DFT results

Compound & Symmetry & System & Theory & Result \\
\hline
MgNi4P2 & R-3m & (11-20) surface, 3.8 Å film & PBEsol+DMFT & maximum long-time d-shell magnetic moment in the paramagnetic phase 0.089 μ_B; instantaneous d-shell moment (maximum over sites) 0.978 μ_B; QP mass enhancement 1.372 \\
CrMnRuSb & F-43m & - & PBEsol+DMFT & maximum long-time d-shell magnetic moment in the paramagnetic phase 3.699 μ_B; instantaneous d-shell moment (maximum over sites) 3.828 μ_B \\
BaVNiP2 & I-4m2 & (100) surface, 3.9 Å film & PBEsol+DMFT & maximum long-time d-shell magnetic moment in the paramagnetic phase 1.488 μ_B; instantaneous d-shell moment (maximum over sites) 2.195 μ_B \\
PdSe2 & Pbca & - & PBEsol+DMFT & maximum long-time d-shell magnetic moment in the paramagnetic phase 0.076 μ_B; instantaneous d-shell moment (maximum over sites) 0.896 μ_B \\
Zr10MnSb5 & C2 & neutral Sb vacancy defect (Vac_Sb) (next to 10 Zr), periodic cell with 32 atoms & PBEsol+DMFT & maximum long-time d-shell magnetic moment in the paramagnetic phase 2.555 μ_B; instantaneous d-shell moment (maximum over sites) 3.070 μ_B \\
Mn2Rh3Ge & P-3m1 & - & PBEsol+DMFT & maximum long-time d-shell magnetic moment in the paramagnetic phase 3.881 μ_B; instantaneous d-shell moment (maximum over sites) 3.992 μ_B \\
MgCoO3 & R-3 & - & PBEsol+DMFT & maximum long-time d-shell magnetic moment in the paramagnetic phase 0.977 μ_B; instantaneous d-shell moment (maximum over sites) 1.544 μ_B \\
Y2Co2Zn & P4/mbm & - & PBEsol+DMFT & maximum long-time d-shell magnetic moment in the paramagnetic phase 0.277 μ_B; instantaneous d-shell moment (maximum over sites) 1.430 μ_B \\
ScHfRhCo(1 1 0) surface & F-43m & 4.5 Å thick film & PBEsol+DMFT & maximum long-time d-shell magnetic moment in the paramagnetic phase 0.188 μ_B; instantaneous d-shell moment (maximum over sites) 1.442 μ_B; QP mass enhancement 1.188 \\
BaZnAlSi2 & I-4m2 & Co dopant on a Si site (Co_Si), dopant: Co, 25% & PBEsol+DMFT & maximum long-time d-shell magnetic moment in the paramagnetic phase 0.256 μ_B; instantaneous d-shell moment (maximum over sites) 1.353 μ_B \\
ScRh2CoB & P4/mmm & neutral Sc on the Co site (Sc_Co), periodic cell with 30 atoms & PBEsol+DMFT & maximum long-time d-shell magnetic moment in the paramagnetic phase 0.622 μ_B; instantaneous d-shell moment (maximum over sites) 1.445 μ_B \\
Pd3NiSb8 & R-3 & - & PBEsol+DMFT & maximum long-time d-shell magnetic moment in the paramagnetic phase 0.028 μ_B; instantaneous d-shell moment (maximum over sites) 0.999 μ_B; QP mass enhancement 1.025 \\
MnNi5Se8 & I-4m2 & Fe dopant on a Ni site (Fe_Ni) (6-fold site), 1 of 10 replaced & PBEsol+DMFT & maximum long-time d-shell magnetic moment in the paramagnetic phase 3.086 μ_B; instantaneous d-shell moment (maximum over sites) 3.406 μ_B \\
CoNi2(0 0 1) surface & I41/amd & 10.3 Å thick film & PBEsol+DMFT & maximum long-time d-shell magnetic moment in the paramagnetic phase 1.831 μ_B; instantaneous d-shell moment (maximum over sites) 1.946 μ_B \\
Co5Ge & Cmmm & neutral Co vacancy defect (Vac_Co) (site 1 of 3), periodic cell with 36 atoms & PBEsol+DMFT & maximum long-time d-shell magnetic moment in the paramagnetic phase 0.979 μ_B; instantaneous d-shell moment (maximum over sites) 1.639 μ_B \\
tetrataenite (NiFe) & - & Sn dopant on a Fe site (Sn_Fe), 1 of 16 replaced & PBEsol+DMFT & maximum long-time d-shell magnetic moment in the paramagnetic phase 2.220 μ_B; instantaneous d-shell moment (maximum over sites) 2.576 μ_B \\